Simulation summary

Crystal	Symmetry	System	Functional	Remark	Result
CsCl-type CaHg	Pm-3m	(110) surface, 15.8 Å film	r²SCAN	-	mean distance to the nearest neighbour 3.222 Å; distance between the film's outermost nuclei 13.37 Å; shortest distance between two atoms 3.187 Å
BaGaAl(100) surface	P4/nmm, #129	slab thickness = 11.1 Å	r²SCAN	-	mean distance to the nearest neighbour 2.913 Å; distance between the film's outermost nuclei 9.428 Å; shortest distance between two atoms 2.676 Å
Ge3SeTe2(11-20) surface	P3m1, #156	slab thickness = 10.2 Å	r²SCAN	-	mean distance to the nearest neighbour 2.610 Å; distance between the film's outermost nuclei 8.375 Å; shortest distance between two atoms 2.386 Å
Ca2VO4	-	slab model of the (010) surface, about 14 Å thick, orientation given in the ordered crystal's axes, with magnesium in place of the outermost calcium	PBEsol	-	mean distance to the nearest neighbour 1.998 Å; height between the outermost atoms 12.12 Å; distance from a replaced site to the nearest atom of the rest of the film 1.961 Å
Hf5N4(101) surface	I4/m, #87	slab thickness = 11.5 Å	r²SCAN	-	mean distance to the nearest neighbour 2.156 Å; distance between the film's outermost nuclei 10.39 Å; shortest distance between two atoms 2.064 Å
ordered Hf0.8Zr0.2Co(110) surface	P4/mmm, #123	slab thickness = 8.8 Å	PBEsol	-	mean distance to the nearest neighbour 2.566 Å; distance between the film's outermost nuclei 6.788 Å; shortest distance between two atoms 2.486 Å
MnSn(10-10) surface	P6/mmm, #191	slab thickness = 12.3 Å	r²SCAN	-	mean distance to the nearest neighbour 2.694 Å; distance between the film's outermost nuclei 11.31 Å; shortest distance between two atoms 2.600 Å
NbV2Ga2	-	slab model of the (001) surface, approximately 10 Å in thickness, {110}-oriented in the parent tetragonal frame, tantalum in place of the outermost vanadium	PBEsol	-	mean distance to the nearest neighbour 2.612 Å; height between the outermost atoms 8.514 Å; distance from a replaced site to the nearest atom of the rest of the film 2.599 Å
Cs4TlCl5(110) surface	I4, #79	slab thickness = 15.1 Å	HSE06	-	mean distance to the nearest neighbour 3.304 Å; distance between the film's outermost nuclei 13.74 Å; shortest distance between two atoms 3.094 Å
CoGe(001) surface	Pnma, #62	slab thickness = 6.0 Å	r²SCAN	-	mean distance to the nearest neighbour 2.313 Å; distance between the film's outermost nuclei 5.136 Å; shortest distance between two atoms 2.301 Å
half-Heusler TiRhSb	F-43m	(110) surface, 10.7 Å film	r²SCAN	-	mean distance to the nearest neighbour 2.554 Å; distance between the film's outermost nuclei 9.067 Å; shortest distance between two atoms 2.404 Å
AgCuS(100) surface	Pnma, #62	slab thickness = 4.0 Å	r²SCAN	-	mean distance to the nearest neighbour 2.361 Å; distance between the film's outermost nuclei 2.849 Å; shortest distance between two atoms 2.255 Å
MgGa5	C2/m	(110) surface, 14.7 Å film	PBEsol	-	mean distance to the nearest neighbour 2.716 Å; distance between the film's outermost nuclei 12.82 Å; shortest distance between two atoms 2.661 Å
TiMo2RuN4(11-20) surface	P-3m1, #164	slab thickness = 4.3 Å	r²SCAN	-	mean distance to the nearest neighbour 1.972 Å; distance between the film's outermost nuclei 2.837 Å; shortest distance between two atoms 1.924 Å
BaAg2GeS4(001) surface	I222, #23	slab thickness = 11.9 Å	HSE06	-	mean distance to the nearest neighbour 2.427 Å; distance between the film's outermost nuclei 10.79 Å; shortest distance between two atoms 2.217 Å
ScHf3C2S2	P3m1	(11-20) surface, 6.7 Å film	r²SCAN	-	mean distance to the nearest neighbour 2.275 Å; distance between the film's outermost nuclei 5.593 Å; shortest distance between two atoms 2.143 Å
SrGaAlS4(100) surface	P4/nbm, #125	slab thickness = 11.0 Å	HSE06	-	mean distance to the nearest neighbour 2.380 Å; distance between the film's outermost nuclei 9.945 Å; shortest distance between two atoms 2.244 Å
SrZn2(11-20) surface	P63/mmc, #194	slab thickness = 8.7 Å	r²SCAN	-	mean distance to the nearest neighbour 2.763 Å; distance between the film's outermost nuclei 7.689 Å; shortest distance between two atoms 2.482 Å
HfVS2Se2	Pm, #6	atomically thin sheet, number of layers: 1	r2SCAN+D3(BJ)	-	mean distance to the nearest neighbour 2.469 Å; height between the outermost atoms 3.058 Å; lattice constant a 3.525 Å; lattice constant b 6.108 Å
CaTlBr3	P21/m, #11	atomically thin sheet, 2 ML	r2SCAN+rVV10	-	mean distance to the nearest neighbour 2.930 Å; height between the outermost atoms 10.61 Å; mean spacing of the layers 6.603 Å
CoCuSn2(10-10) surface	P-3m1, #164	slab thickness = 13.8 Å	r²SCAN	-	mean distance to the nearest neighbour 2.525 Å; distance between the film's outermost nuclei 12.32 Å; shortest distance between two atoms 2.491 Å
Cu3Nb2O8(010) surface	P-1, #2	slab thickness = 4.8 Å	r²SCAN	not the ground state	mean distance to the nearest neighbour 1.859 Å; distance between the film's outermost nuclei 7.376 Å; shortest distance between two atoms 1.707 Å
Pb8Te	-	slab model of the (001) surface, around 10 angstroms thick, outermost lead swapped out for germanium	PBEsol	-	mean distance to the nearest neighbour 2.844 Å; height between the outermost atoms 9.023 Å; distance from a replaced site to the nearest atom of the rest of the film 2.777 Å
TiW2(110) surface	I4/mmm, #139	slab thickness = 11.1 Å	r²SCAN	-	mean distance to the nearest neighbour 2.657 Å; distance between the film's outermost nuclei 8.787 Å; shortest distance between two atoms 2.599 Å
Te2O3F2	P-1, #2	atomically thin sheet, number of layers: 1	HSE06+D3	-	mean distance to the nearest neighbour 1.892 Å; height between the outermost atoms 6.000 Å; lattice constant a 5.168 Å; lattice constant b 6.279 Å
PtCuZn3(001) surface	C2/c, #15	slab thickness = 4.3 Å	r²SCAN	-	mean distance to the nearest neighbour 2.594 Å; distance between the film's outermost nuclei 2.563 Å; shortest distance between two atoms 2.580 Å
YScO2(10-10) surface	R-3m, #166	slab thickness = 10.2 Å	r²SCAN	-	mean distance to the nearest neighbour 2.053 Å; distance between the film's outermost nuclei 9.324 Å; shortest distance between two atoms 1.895 Å
ordered Ge0.5Si0.5O2(010) surface	Pc, #7	slab thickness = 14.2 Å	r²SCAN	-	mean distance to the nearest neighbour 1.639 Å; distance between the film's outermost nuclei 13.52 Å; shortest distance between two atoms 1.608 Å
La2CoMnO6	R-3	(11-20) surface, 8.2 Å film	r²SCAN	-	mean distance to the nearest neighbour 1.978 Å; distance between the film's outermost nuclei 7.489 Å; shortest distance between two atoms 1.812 Å
InSiTe3	P-31m, #162	atomically thin sheet, 2 ML	HSE06+D3	-	mean distance to the nearest neighbour 2.562 Å; height between the outermost atoms 11.07 Å; mean spacing of the layers 7.300 Å
Ca2PdAl3	P63/mmc	(10-10) surface, 14.5 Å film	r²SCAN	-	mean distance to the nearest neighbour 2.855 Å; distance between the film's outermost nuclei 13.08 Å; shortest distance between two atoms 2.661 Å
Ca2PtP(010) surface	Amm2, #38	slab thickness = 6.4 Å	r²SCAN	-	mean distance to the nearest neighbour 2.646 Å; distance between the film's outermost nuclei 4.680 Å; shortest distance between two atoms 2.269 Å